1. t-ZrO2(001) on top of cubic CaS(100): r²SCAN+rVV10 work of interfacial separation 0.545 J/m^2, shortest interatomic distance across the interface 2.51 Å, interface dipole 0.546 eV
2. Fm-3m K2SiF6(110) on R-3m RbNdO2(10-14): r²SCAN+rVV10 work of interfacial separation 0.332 J/m^2, shortest interatomic distance across the interface 2.59 Å, interface dipole 0.540 eV
3. tetragonal ZnSiAs2(110) on top of tetragonal Si3Ge(112) [diamond structure (110)]: r²SCAN+rVV10 work of interfacial separation 2.45 J/m^2, shortest interatomic distance across the interface 2.34 Å, interface dipole -0.217 eV
4. hexagonal MoS2(0001) on top of rhombohedral LaAlO3(0001): r²SCAN+rVV10 work of interfacial separation 0.381 J/m^2, shortest interatomic distance across the interface 2.99 Å, interface dipole 0.0764 eV
5. tetragonal ZnF2(100) on top of orthorhombic CaSc2O4(001): r²SCAN+rVV10 work of interfacial separation 1.98 J/m^2, shortest interatomic distance across the interface 2.04 Å, interface dipole 1.57 eV
6. cubic CaO(100) on top of B1 HoN(100), fit 2: r²SCAN+rVV10 work of interfacial separation 0.533 J/m^2, shortest interatomic distance across the interface 2.53 Å, interface dipole -0.906 eV
7. hexagonal BeO(0001)B on top of palmierite-type Ba3P2O8(0001), fit 2: r²SCAN+rVV10 work of interfacial separation 1.52 J/m^2, shortest interatomic distance across the interface 1.62 Å, interface dipole 2.01 eV
8. hexagonal WS2(0001) on top of rhombohedral Ga2O3(0001): r²SCAN+rVV10 work of interfacial separation 0.439 J/m^2, shortest interatomic distance across the interface 2.64 Å, interface dipole -0.549 eV
9. Pbcn Mo2C(101) on P42/nmc ZrO2(101): r²SCAN+rVV10 (remark: this method failed a lab check: work of separation) work of interfacial separation 1.90 J/m^2
10. hexagonal Co(10-10) on top of B1 LiF(100): r²SCAN+rVV10 (remark: this method failed a lab check: work of separation) work of interfacial separation 0.412 J/m^2
11. V(110)–Al-terminated Ti2AlN(0001) interface: r²SCAN+rVV10 work of separation (WoS) 3.98 J/m^2, adhesion work (no more than twice the surface energy of the metal) 3.98 J/m^2, Young–Dupré contact angle 68.9 °, interfacial distance 2.18 Å
12. W(110)–Sn-terminated Ti2SnC(0001) interface: r²SCAN+rVV10 work of separation (WoS) 3.52 J/m^2, adhesion work (no more than twice the surface energy of the metal) 3.52 J/m^2, Young–Dupré contact angle 95.8 °, interfacial distance 2.36 Å
13. cubic SrF2(110) on top of B3 BeTe(110): r²SCAN+rVV10 work of interfacial separation 0.935 J/m^2, shortest interatomic distance across the interface 1.56 Å, interface dipole -3.44 eV
14. P63mc AlN(11-20) on Pcca BiGaO3(010): r²SCAN+rVV10 work of interfacial separation 1.34 J/m^2, shortest interatomic distance across the interface 1.82 Å, interface dipole 2.00 eV
15. B1 MgO(100) on top of B1 CdO(100): r²SCAN+rVV10 work of interfacial separation 0.731 J/m^2, shortest interatomic distance across the interface 2.30 Å, interface dipole -0.0320 eV
16. W(110)–La2SiO5(−101) interface: r²SCAN+rVV10 (remark: this method failed a lab check: a work of adhesion's change between two substrates) work of separation (WoS) 1.31 J/m^2, adhesion work (no more than twice the surface energy of the metal) 1.31 J/m^2, Young–Dupré contact angle 132 °
17. tetragonal ZnF2(100) on top of tetragonal LaOBr(001): r²SCAN+rVV10 work of interfacial separation 0.353 J/m^2, shortest interatomic distance across the interface 2.35 Å, interface dipole 0.368 eV
18. body-centered cubic Mo(110) on top of tetragonal CuAl2(211): r²SCAN+rVV10 work of interfacial separation 3.86 J/m^2, shortest interatomic distance across the interface 2.45 Å, work function of the film minus that of the substrate 0.440 eV
19. rhombohedral As(0001) on top of fcc Cu(111): r²SCAN+rVV10 work of interfacial separation 1.39 J/m^2, shortest interatomic distance across the interface 2.34 Å, work function of the film minus that of the substrate -0.448 eV
20. tetragonal SnO2(100) on top of monoclinic Pb2O3(100): r²SCAN+rVV10 work of interfacial separation 0.941 J/m^2, shortest interatomic distance across the interface 2.07 Å, interface dipole 1.84 eV
21. cubic antiperovskite Ca3PN(110) on top of cubic Si(110): r²SCAN+rVV10 work of interfacial separation 1.70 J/m^2, shortest interatomic distance across the interface 1.69 Å, interface dipole -3.25 eV
22. orthorhombic BiNbO4(010) on top of monoclinic BiO2(100): r²SCAN+rVV10 work of interfacial separation 1.75 J/m^2, shortest interatomic distance across the interface 2.15 Å, interface dipole -0.107 eV
23. hexagonal Ru7B3(11-20) on top of cubic RbCl(110): r²SCAN+rVV10 (remark: this method failed a lab check: work of separation) work of interfacial separation 0.724 J/m^2
24. Fd-3m Si(110) on P-4m2 Si3Ge(112) [diamond structure (110)]: r²SCAN+rVV10 work of interfacial separation 3.55 J/m^2, shortest interatomic distance across the interface 2.35 Å, interface dipole 0.0610 eV
25. Mo(110)–Ca-terminated CaZrO3(010) interface: r²SCAN+rVV10 (remark: this method failed a lab check: a work of adhesion's change between two substrates) work of separation (WoS) 1.38 J/m^2, adhesion work (no more than twice the surface energy of the metal) 1.38 J/m^2, Young–Dupré contact angle 126 °
26. bct In(001) on top of marcasite-type NiSb2(101): r²SCAN+rVV10 work of interfacial separation 1.17 J/m^2, shortest interatomic distance across the interface 2.64 Å, work function of the film minus that of the substrate -0.831 eV
27. hexagonal close-packed Lu(0001) on top of cubic MgAu(111): r²SCAN+rVV10 work of interfacial separation 2.96 J/m^2, shortest interatomic distance across the interface 2.69 Å, work function of the film minus that of the substrate -0.736 eV
28. α-CaF2(110) on top of monoclinic SrBi2O4(100): r²SCAN+rVV10 work of interfacial separation 0.336 J/m^2, shortest interatomic distance across the interface 2.56 Å, interface dipole 0.236 eV
29. tetragonal LaOCl(001) on top of TiO2(100) [P42/mnm]: r²SCAN+rVV10 work of interfacial separation 0.188 J/m^2, shortest interatomic distance across the interface 2.90 Å, interface dipole -0.118 eV
30. cubic SrHg(110) on top of orthorhombic Sn2S3(101): r²SCAN+rVV10 (remark: this method failed a lab check: work of separation) work of interfacial separation 0.902 J/m^2
31. F-43m LiZnP(110) on F-43m BeS(110): r²SCAN+rVV10 work of interfacial separation 0.268 J/m^2, shortest interatomic distance across the interface 2.31 Å, interface dipole -0.764 eV
32. Hf(0001) on HfO2(001) (baddeleyite structure): r²SCAN+rVV10 (remark: this method failed a lab check: a work of adhesion's change between two substrates) work of separation (WoS) 2.66 J/m^2, adhesion work (no more than twice the surface energy of the metal) 2.66 J/m^2, Young–Dupré contact angle 76.9 °